Calculated properties

We ran HSE on C on O's site next to C on O's site in monoclinic HfO2 (P21/c) (charge -1, spin 1/2, on the O site with 4 Hf at a mean 2.20 Å and the O site with 3 Hf at a mean 2.08 Å, about C1 symmetry, nucleus: Hf with 5 O at 2.03 to 2.46 Å and 2 C at 2.12 to 2.17 Å, 2.17 Å from the atom with the most spin) (remark: hardly checked against measurements for such a metal; the orbital term is left out, and may be large; the isotropic part lacks core polarization) and found that its isotropic component of the ¹⁷⁷Hf hyperfine tensor is -12.6 MHz and its ¹⁷⁷Hf anisotropic hyperfine parameter b (A∥ = a + 2b) is -0.46 MHz.